Calculated properties

ωB97M-V//ωB97X-D3(BJ) gives the vapor-phase ligand metathesis of SnCl4 with SiH(CH3)3 giving SnHCl3 and SiCl(CH3)3 (remark: not checked against measurements) a H(products) − H(reactants) at 298 K of -48.3 kJ mol⁻¹, a reaction Gibbs energy ΔrG at 100 °C and 1 bar of -52.8 kJ mol⁻¹, a reaction Gibbs energy ΔrG at 200 °C and 1 bar of -54.3 kJ mol⁻¹, a reaction Gibbs energy ΔrG at 300 °C and 1 bar of -56.0 kJ mol⁻¹ and a reaction Gibbs energy ΔrG at 400 °C and 1 bar of -57.7 kJ mol⁻¹.